When Al2Pt [I4/mcm, No. 140] is calculated with DFT (PBEsol), the DOS within ~0.4 eV of EF is 0.390 states/eV per atom, the direction-averaged Drude plasma frequency is 7.192 eV, the in-plane Drude plasma frequency is 7.754 eV, the Drude plasma frequency for light polarized along c is 5.909 eV, the ⟨ρλ⟩ (orientational average) is 9.060 10⁻¹⁶ Ω m² and the bulk resistivity × MFP, basal plane is 8.008 10⁻¹⁶ Ω m². We ran DFT (PBEsol) on ScNbMoGa [P4mm, No. 99] (+1% biaxial strain in the (110) plane) and found that its DOS within ~0.2 eV of EF is 0.687 states/eV per atom, its ⟨vF⟩ is 3.151 10⁵ m/s, its strain energy Es is 2.189 meV/atom and its average of the two in-plane principal stresses (tension taken as positive) is 1.994 GPa.